DFT results

Q: What does DFT-r2SCAN give for Zr₂Ni₃P₃ (103) in #62 (without spin polarization) (remark: perhaps lowered by a distortion)?
A: The γ_surf is 1.65 J m⁻².